Computed values

crystal	space group	case	functional	result
Ba4 Cd4 Pd1 Rh7	Cm	-	DFT (PBEsol)	E_form -0.12 eV/atom
Pt7 Sc1	Fm-3m	V_{Sc}⁰, supercell size: 32 atoms, chemical potential limit: Pt-rich	r2SCAN+D3(BJ)	formation energy E_f -0.13 eV